DFT results

compound, space group, case, method, remark, result
BiSbSeTe2, -, "two-dimensional (2D) nanosheet, +0.8% uniaxial strain in its plane, at right angles to a shortest lattice vector", RPBE+D3, "doubtful: the k-points may have missed a band edge, or a crossing of bands", hole mass (harmonic mean over directions) 1.086 m_e
In3P2As, Imm2, -, PBE+D2, doubtful: the gap is so narrow that the bands may be inverted, hole mass (harmonic mean over directions) 0.064 m_e
YLuO3, R32, +1% biaxial strain in the (11-20) plane, DFT-PBE, doubtful, hole mass (harmonic mean over directions) 2.283 m_e
double perovskite Ca2TiSiO6, -, "+4.5% biaxial strain in the (001) plane, other dimensions held", r²SCAN+D3(BJ), doubtful, hole mass (harmonic mean over directions) 1.137 m_e
ZrSiC2, P63mc, -, DFT-PBEsol, -, hole mass (harmonic mean over directions) 0.204 m_e
Ga4Al3As6Sb, I-4m2, -, DFT-r2SCAN, -, hole mass (harmonic mean over directions) 0.192 m_e
Ba3La2S6, I4/mmm, -, DFT-PBEsol, -, hole mass (harmonic mean over directions) 0.710 m_e
marcasite FeS2, Pnnm, +1.5% biaxial strain in the (001) plane, DFT-PBE, doubtful, hole mass (harmonic mean over directions) 0.878 m_e
MgSnO2, P21/m, +1% uniaxial strain along [010], LAK, -, hole mass (harmonic mean over directions) 1.549 m_e
tetragonal sodium tantalum oxide, P4/mbm, -, optB88-vdW, doubtful, hole mass (harmonic mean over directions) 1.709 m_e
Li2TaNbO6, R-3, -3.6% uniaxial strain along [0001], rSCAN, -, hole mass (harmonic mean over directions) 0.807 m_e
ScY2Al3N6, P3m1, -, vdW-DF-C09, -, hole mass (harmonic mean over directions) 3.103 m_e
Pb2AlTaO6, P4/mmm, -1% biaxial strain in the (001) plane, DFT-r2SCAN, -, "hole mass (harmonic mean over directions) 0.530 m_e; energy relative to the unstrained cell 3.363 meV/atom; mean in-plane stress, positive in tension -4.047 GPa"
potassium trifluorostannate(II), Pm-3m, -, DFT-PBE, -, hole mass (harmonic mean over directions) 0.237 m_e; shear modulus (Hill average) 13.87 GPa; Young's modulus (Hill average) 37.41 GPa; elastic constant C11 83.95 GPa; elastic constant C12 19.72 GPa
Sn2HfS5Se, P3m1, -, rev-vdW-DF2, -, hole mass (harmonic mean over directions) 0.551 m_e
HfSn2SiO8, Cmmm, -1.5% biaxial strain in the (001) plane, revTPSS, -, "hole mass (harmonic mean over directions) 1.757 m_e; energy relative to the unstrained cell 6.798 meV/atom; mean in-plane stress, positive in tension -5.776 GPa"
In2GaAlS6, R3, -, DFT-PBE, -, hole mass (harmonic mean over directions) 0.672 m_e
KH2PO3S, Cm, +2% biaxial strain in the (100) plane, DFT-PBE, doubtful, hole mass (harmonic mean over directions) 7.570 m_e
rock-salt sodium iodide, -, -, DFT-PBEsol, -, hole mass (harmonic mean over directions) 0.735 m_e
Zn2ZrTiO6, C2/m, "+2% biaxial strain in the (001) plane, other dimensions held", DFT-PBE, doubtful, hole mass (harmonic mean over directions) 1.930 m_e; energy relative to the unstrained cell 10.17 meV/atom
Li4SrCS, P-6m2, -, DFT-PBEsol, doubtful: the gap is so narrow that the bands may be inverted, hole mass (harmonic mean over directions) 0.708 m_e
WMoS3Se, P3m1, -1.2% biaxial strain in the (0001) plane, GFN1-xTB (tight binding), doubtful: it relaxed to a cell whose proportions differ from the given one's by over 8%, "hole mass (harmonic mean over directions) 0.750 m_e; energy relative to the unstrained cell 3.308 meV/atom; mean in-plane stress, positive in tension -2.548 GPa"
β-silicon nitride, -, "+3% biaxial strain in the (11-20) plane, other dimensions held", GFN1-xTB (tight binding), -, "hole mass (harmonic mean over directions) 1.761 m_e; energy relative to the unstrained cell 27.60 meV/atom; mean in-plane stress, positive in tension 12.25 GPa"
Sr2MgGe2O7, P-421m, "+1% uniaxial strain along [001], other dimensions held", rSCAN, doubtful, hole mass (harmonic mean over directions) 6.307 m_e
In4AlP5, R3m, -, DFT-PBEsol, -, hole mass (harmonic mean over directions) 0.172 m_e
W3MoS8, Imm2, -3% uniaxial strain along [100], rev-vdW-DF2, -, hole mass (harmonic mean over directions) 0.707 m_e
K3Cl2I, P-6m2, at 8 GPa, DFT-r2SCAN, -, hole mass (harmonic mean over directions) 0.752 m_e
corundum-type In2O3, R-3c, +3% uniaxial strain along [0001], mBJ, doubtful, hole mass (harmonic mean over directions) 1.661 m_e
GaB2N2Sb, Cm, -, PBE+D4, -, hole mass (harmonic mean over directions) 0.299 m_e
Ti2N2O, Cc, -3.6% biaxial strain in the (001) plane, DFT-PBE, doubtful, hole mass (harmonic mean over directions) 2.107 m_e
SnMoS4, P-6m2, -, r²SCAN+D3(BJ), doubtful: the gap is so narrow that the bands may be inverted, hole mass (harmonic mean over directions) 0.941 m_e
hafnium titanate, P21212, -, DFT-PBEsol, -, hole mass (harmonic mean over directions) 1.982 m_e